compound	space group	method	remark	static dielectric constant	measured
MgZn4S4O	Imm2	r2SCAN meta-GGA	-	8.5	-
Al₄As₃P	No. 215	DFT (PBEsol)	doubtful	11.3	-
chalcopyrite copper aluminum sulfide	No. 122	DFT (PBE)	-	8.7	static permittivity 7
Ga3BP4	P-43m	DFT (PBEsol)	doubtful	12.8	-
Rb₂PtC₂	No. 164	DFT (PBEsol)	doubtful	12.8	-
InGaAlN₃	No. 8	DFT (PBEsol)	-	10.8	-
HfZrP₂I₂	No. 6	r2SCAN+D3(BJ)-ATM	-	16.6	-
Y₂ScAlN₄	No. 8	DFT (PBE)	-	15.4	-
Sn₅ZnO₆	No. 25	PBE+D3(BJ)	-	17.8	-
PbAs₂O₆	No. 162	DFT (PBEsol)	-	17.8	-
LiNbO3	C2/c	DFT (PBEsol)	-	20.4	LiNbO3 (R3c): static permittivity 28 (single crystal, along polar axis)
Ag₂Nb₂N₃F₃	No. 5	DFT (PBEsol)	doubtful	67.9	-